First-principles data

1. film of Ru(10-10) on tetragonal PbTiO₃(100): r2SCAN+rVV10 shortest distance across 2.09 Å, interface dipole 0.739 eV
2. hexagonal SrNiO₃ in P6₃/mmc: DFT (r2SCAN) volume 11.9 Å³/atom
3. Pd₄P in Cmmm: the RPA on formation and cohesion (on r2SCAN's orbitals) formation energy by the RPA -0.38 eV per atom, cohesive energy by the RPA 3.91 eV per atom
4. Rh3Al on amorphous ZrO2: r2SCAN with HSE06 band edges (remark: a learned potential made the glass; doubtful) hole barrier 3.48 eV
5. film of ZnO(11-20) on InVO₄(011): r2SCAN+rVV10 work of separation 0.964 J/m², shortest distance across 2.00 Å, interface dipole -0.752 eV
6. TaO₂(101)/SnSe(100) (Pnma) contact, fit 2: r2SCAN+rVV10 with HSE06 band edges (remark: this method failed a lab check: a barrier's change between two metals on one substrate) electron barrier -0.287 eV, hole barrier 1.27 eV
7. Fm-3m Al(100) on Fd-3m CoCr2O4(110): r2SCAN+rVV10 with HSE06 band edges (remark: this method failed a lab check: a barrier's change between two metals on one substrate) electron barrier 1.56 eV, hole barrier 2.30 eV
8. film of monoclinic BiVO₄(010) on polar orthorhombic ZrO₂(100): r2SCAN+rVV10 work of separation 2.23 J/m², shortest distance across 2.26 Å, interface dipole -0.0135 eV
9. Pm-3m PrB6(111) on P-3m1 La2O3(0001), fit 2: r2SCAN+rVV10 (remark: this method failed a lab check: work of separation) work of separation 0.948 J/m²
10. In0.375Ga0.625As0.9375Sb0.0625/Al0.5Ga0.5As on GaAs(001): HSE06+SOC electron barrier from the first layer into the second 0.710 eV, hole barrier from the first layer into the second 0.546 eV, calculated first layer's gap 0.699 eV, calculated second layer's gap 1.96 eV
11. I4/mmm Pt2Si(101) on Fm-3m ZrO2(110): r2SCAN+rVV10 (remark: this method failed a lab check: work of separation) work of separation 0.980 J/m²
12. KF(100)/Sr₃P₂O₈(01-12) interface: r2SCAN+rVV10 with HSE06 band edges valence offset (film less substrate) -1.72 eV, conduction offset (film less substrate) -0.853 eV
13. Fm-3m MgO(100) on I4/mcm Ba3TiS5(001): r2SCAN+rVV10 work of separation 0.429 J/m², shortest distance across 2.53 Å, interface dipole 0.0209 eV
14. L10 TiAl: DFT (r2SCAN) volume 16.1 Å³/atom
15. IrO₂(110)/ML PtSe₂ contact: r2SCAN+rVV10 unrelaxed work of separation 1.08 J/m², spacing 1.61 Å, work function of the contact 6.05 eV, change of vacuum level on adding the sheet -1.19 eV
16. P-6m2 WC(10-10) on P6/mmm LaGa2(10-12): r2SCAN+rVV10 work of separation 2.68 J/m², shortest distance across 2.07 Å, contact potential 2.86 eV
17. 4H-SiC with an amorphous La₀.₆P₀.₄O₁.₉ overlayer: DFT (r2SCAN) (remark: a learned potential made the glass) insulator density 4.70 g/cm³, insulator's optical permittivity 3.18
18. CdTe/Zn₀.₂₅Mg₀.₇₅Se₀.₀₆₂₅Te₀.₉₃₇₅ (substrate: CdTe(001)): HSE06+SOC electron barrier from the first layer into the second 0.695 eV, hole barrier from the first layer into the second 0.431 eV, calculated first layer's gap 1.27 eV, calculated second layer's gap 2.39 eV
19. BiNbO₄(100)/SnNb₂O₆(100) interface, fit 2: r2SCAN+rVV10 with HSE06 band edges valence offset (film less substrate) -1.76 eV, conduction offset (film less substrate) -0.102 eV
20. film of TaS₂(0001) on NbIr₃(111): r2SCAN+rVV10 work of separation 2.68 J/m², shortest distance across 2.37 Å, contact potential 0.657 eV
21. film of SrMoO₄(001) on Cu₃VSe₄(100): r2SCAN+rVV10 work of separation 0.476 J/m², shortest distance across 2.00 Å, interface dipole -0.148 eV
22. Bi₂Al₄O₉(010)/Ga₂AsP(100) [zincblende (110)] interface: r2SCAN+rVV10 with HSE06 band edges valence offset (film less substrate) -2.35 eV, conduction offset (film less substrate) -0.246 eV
23. film of HgCdO₂(100) on InGaO₃(10-12): r2SCAN+rVV10 work of separation 1.70 J/m², shortest distance across 2.11 Å, interface dipole -1.31 eV
24. film of BeSe(110) on hexagonal CdS(11-20): r2SCAN+rVV10 work of separation 0.232 J/m², shortest distance across 1.98 Å, interface dipole 0.572 eV